According to BEEF-vdW, Lu6Zn4CdSi (Cmmm, no. 65) (remark: doubtful: it includes the strain energy of another functional's geometry) has an enthalpy of formation of -0.34 eV atom⁻¹.